DFT results

r²SCAN+rVV10 run on antipolar Pbca phase of ZrO2 with uncompensated oxygen vacancies at 3.12% of the oxygen sites, clamped to the polar phase's (111) plane at +2% biaxial strain, in its own lowest orientation, Zr32O62 cell finished: effective coordination number of Zr = 6.5, mean bond length of Zr = 2.161 Å, effective coordination number of O = 3.4, mean bond length of O = 2.160 Å
r²SCAN+rVV10 run on (Mg, Zr)-codoped Al0.75Sc0.25N in the rocksalt structure (2.08% and 2.08% of cation sites, respectively), stress-free, one quasi-random Al34Sc12ZrMgN48 cell finished: effective coordination number of Zr = 5.9, mean bond length of Zr = 2.142 Å, effective coordination number of N = 5.8, mean bond length of N = 2.085 Å
r²SCAN+rVV10 run on Y-doped SrZrO3 perovskite with 1 Y on Zr sites and 1 interstitial hydrogen per 8 f.u., lowest arrangement found, stress-free, space group P1 (remark: not checked against measurements) finished: effective coordination number of Zr = 5.9, largest displacement of Zr from its ideal site = 0.11 Å, mean bond length of Y = 2.225 Å, shortest bond of Y = 2.196 Å, effective coordination number of Y = 5.9, largest displacement of Y from its ideal site = 0.02 Å